1. Sn(OH)Br [C2/m]: r2SCAN+rVV10 DOS effective mass m*_DOS (holes) 2.9 m0, Nv at 300 K 1.3e+20 per cm³, energy separation between the two highest valence bands 0.18 eV
2. CuGa₂Sc₂ [C2/m]: r2SCAN meta-GGA free-carrier plasma energy without interband screening 2.97 eV, unscreened plasma energy (minimum over polarisation directions) 2.37 eV, first (lowest) plasmon energy 14.18 eV, −ε′/ε″ (633 nm) 0.21, solar absorptance αs (opaque) 44 %, fraction of daylight transmitted by a 10-nm-thick film 35 %
3. AsInTe₂Y₄ [P2/m]: r2SCAN+rVV10 Vzz(In) 11.5 ×10²¹ V/m², ηQ(In) 0.19, unsigned quadrupole coupling constant (QCC) of In 215 MHz, highest In NQR frequency 35.7 MHz, Vzz(As) 2.01 ×10²¹ V/m², ηQ(As) 0.12
4. LaMnO₆SrTi [P1]: r2SCAN+U shifted to the HSE06 gap direct absorption edge (α = 1 μm⁻¹) 2.82 eV, theoretical absorption edge offset above Eg 0.07 eV, direct absorption edge (α = 10 μm⁻¹) 3.14 eV, direct absorption coefficient at 589 nm 0.00 per μm, maximum theoretical PV efficiency for a 0.5-micrometer-thick absorber (direct absorption only) 6.5 %
5. C₁₄H₁₁Cl₂NO [Cc]: r2SCAN+rVV10 shifted to the HSE06 gap direct absorption edge (α = 1 μm⁻¹) 4.52 eV, theoretical absorption edge offset above Eg 0.08 eV, direct absorption edge (α = 10 μm⁻¹) 4.69 eV, direct absorption coefficient at 589 nm 0.00 per μm, maximum theoretical PV efficiency for a 0.5-micrometer-thick absorber (direct absorption only) 0.0 %
6. Li3AgH4 [Pmn21]: r2SCAN meta-GGA E_hull 48 meV/atom, cohesive energy Ec 2.42 eV atom⁻¹, calculated density 2.72 g/cm3
7. Au5Sn [R32]: r2SCAN meta-GGA formation energy per atom -0.01 eV atom⁻¹ [observed: formation enthalpy -34.8 kJ/mol (ζ′, hcp)]
8. FeNiSb₂Zr₂ [R3m]: r2SCAN meta-GGA dNN(Zr–Fe) 2.52 angstrom, dNN(Fe–Sb) 2.61 angstrom, dNN(Ni–Sb) 2.65 angstrom